sapphire (Al₂O₃), Zn substituting for Al complexed with Zn substituting for Al, charge -1, spin 1/2, about C1 symmetry, nucleus: O with 3 Al at 1.82 to 1.92 Å and 1 Zn at 1.95 Å, 2.65 Å from the atom with the most spin by PBEsol on HSE06 geometries (remark: HSE06, which gave the structure, may spread the hole too far) => a_iso(¹⁷O) -2.62 MHz, electron–nuclear dipolar coupling constant T for ¹⁷O (A∥ = A_iso + 2T) -3.79 MHz, e²qQ/h for ¹⁷O 2.13 MHz, site spin magnetisation (Voronoi-cell integration) 0.021 electrons
ZrHfO₄ [Pc, no. 7], Y substituting for Hf complexed with W substituting for Hf, polar orthorhombic phase, Hf and Zr in alternate (001) planes, charge -1, spin 1, about C1 symmetry, nucleus: O with 1 W at 2.04 Å, 1 Hf at 2.13 Å and 1 Zr at 2.15 Å, 2.04 Å from the atom with the most spin by DD-PBE0 on HSE06 geometries => a_iso(¹⁷O) 2.00 MHz, electron–nuclear dipolar coupling constant T for ¹⁷O (A∥ = A_iso + 2T) 2.37 MHz, e²qQ/h for ¹⁷O 2.73 MHz, site spin magnetisation (Voronoi-cell integration) 0.080 electrons
monoclinic ZrO2 [P21/c], Y on Zr's site next to a vacancy of O, charge 0, spin 1/2, on the O site with 3 Zr at a mean 2.09 Å, about C1 symmetry, nucleus: O with 2 Zr at 2.03 to 2.07 Å and 1 Y at 2.24 Å, 3.67 Å from the atom with the most spin by DD-PBE0 on HSE06 geometries => a_iso(¹⁷O) -6.35 MHz, electron–nuclear dipolar coupling constant T for ¹⁷O (A∥ = A_iso + 2T) -1.77 MHz, e²qQ/h for ¹⁷O 1.28 MHz, site spin magnetisation (Voronoi-cell integration) 0.028 electrons
monoclinic Ga₂O₃, Au substituting for Ga, charge +1, spin 1/2, on the Ga site with 6 O at a mean 2.00 Å, about C1 symmetry, nucleus: O with 3 Ga at 1.92 to 2.15 Å and 1 Au at 2.03 Å, 2.03 Å from the atom with the most spin by DD-PBE0 on HSE06 geometries => a_iso(¹⁷O) -13.0 MHz, electron–nuclear dipolar coupling constant T for ¹⁷O (A∥ = A_iso + 2T) -5.55 MHz, e²qQ/h for ¹⁷O -5.87 MHz, site spin magnetisation (Voronoi-cell integration) 0.028 electrons
cubic Y₂O₃ [Ia3̄, no. 206], Ge substituting for Y complexed with Al substituting for Y, charge 0, spin 1/2, on the Y site with 6 O at a mean 2.28 Å and the Y site with 6 O at a mean 2.28 Å, about C1 symmetry, nucleus: O with 1 Ge at 1.86 Å and 3 Y at 2.36 to 2.47 Å, 1.86 Å from the atom with the most spin by r²SCAN on HSE06 geometries (remark: this charge is never the stable one; in a test radical the isotropic part was over 25% off the all-electron value) => a_iso(¹⁷O) -34.9 MHz, electron–nuclear dipolar coupling constant T for ¹⁷O (A∥ = A_iso + 2T) -10.0 MHz
polar orthorhombic HfO₂ [Pca2₁, no. 29], missing O atom complexed with La substituting for Hf, charge 0, spin 1/2, on the O site with 3 Hf at a mean 2.10 Å, about C1 symmetry, nucleus: O with 4 Hf at 2.12 to 2.24 Å, 2.17 Å from the atom with the most spin by r²SCAN on HSE06 geometries (remark: the electron may be partly the host's own; in a test radical the isotropic part was over 25% off the all-electron value) => a_iso(¹⁷O) -10.9 MHz, electron–nuclear dipolar coupling constant T for ¹⁷O (A∥ = A_iso + 2T) -1.27 MHz
rutile SnO₂, Tc substituting for Sn, charge +2, spin 1/2, about D2h symmetry, nucleus: O with 3 Sn at 2.04 to 2.10 Å, 3.78 Å from the atom with the most spin, mean of 4 alike by DD-PBE0 on HSE06 geometries => a_iso(¹⁷O) -6.54 MHz, electron–nuclear dipolar coupling constant T for ¹⁷O (A∥ = A_iso + 2T) -1.87 MHz, e²qQ/h for ¹⁷O 6.87 MHz, site spin magnetisation (Voronoi-cell integration) 0.010 electrons
wurtzite ZnO, Sn substituting for Zn complexed with Mg substituting for Zn, charge +1, spin 1/2, about Cs symmetry, nucleus: O with 1 Sn at 2.02 Å and 3 Zn at 2.04 to 2.05 Å, 2.02 Å from the atom with the most spin, mean of 2 alike by PBEsol on HSE06 geometries (remark: probably depends on the cell's size) => a_iso(¹⁷O) -84.9 MHz, electron–nuclear dipolar coupling constant T for ¹⁷O (A∥ = A_iso + 2T) -6.79 MHz, e²qQ/h for ¹⁷O -2.92 MHz, site spin magnetisation (Voronoi-cell integration) 0.056 electrons
ZrSiO4 [I41/amd], interstitial H next to interstitial H, charge +1, spin 1/2, about C1 symmetry, nucleus: O with 1 H at 0.99 Å, 1 Si at 1.69 Å and 2 Zr at 2.30 to 2.59 Å, 2.3 Å from the atom with the most spin by PBEsol on HSE06 geometries (remark: this charge is never the stable one) => a_iso(¹⁷O) 3.13 MHz, electron–nuclear dipolar coupling constant T for ¹⁷O (A∥ = A_iso + 2T) -1.18 MHz, e²qQ/h for ¹⁷O -5.18 MHz, site spin magnetisation (Voronoi-cell integration) 0.028 electrons
sinoite (Si₂N₂O), O-on-N antisite defect complexed with Al substituting for Si, charge +1, spin 1/2, about C1 symmetry, nucleus: O with 2 Si at 1.60 to 1.64 Å, 2.65 Å from the atom with the most spin by r²SCAN on HSE06 geometries (remark: in a test radical the isotropic part was over 25% off the all-electron value) => a_iso(¹⁷O) -9.58 MHz, electron–nuclear dipolar coupling constant T for ¹⁷O (A∥ = A_iso + 2T) -5.38 MHz
ZnGaInO₄ [P2/m, no. 10], missing In atom complexed with N substituting for O, Ga and Zn ordered in rows, charge +1, spin 1/2, on the In site with 6 O at a mean 2.19 Å and the O site with 1 Ga and 3 In at a mean 2.15 Å, about C1 symmetry, nucleus: O with 1 N at 1.38 Å, 1 Ga at 2.11 Å and 2 In at 2.42 to 2.44 Å, 1.38 Å from the atom with the most spin by r²SCAN on HSE06 geometries (remark: in a test radical the isotropic part was over 25% off the all-electron value) => a_iso(¹⁷O) -20.4 MHz, electron–nuclear dipolar coupling constant T for ¹⁷O (A∥ = A_iso + 2T) -19.1 MHz
rutile GeO2 [P42/mnm], As on Ge's site next to a vacancy of Ge, charge -2, spin 1/2, about C1 symmetry, nucleus: O with 3 Ge at 1.87 to 1.91 Å, 2.67 Å from the atom with the most spin by HSE06 hybrid DFT => a_iso(¹⁷O) -3.40 MHz, electron–nuclear dipolar coupling constant T for ¹⁷O (A∥ = A_iso + 2T) -3.35 MHz, e²qQ/h for ¹⁷O 7.65 MHz, η_EFG 0.13, site spin magnetisation (Voronoi-cell integration) 0.016 electrons, PAW-sphere s spin population of the atom 0.001 electrons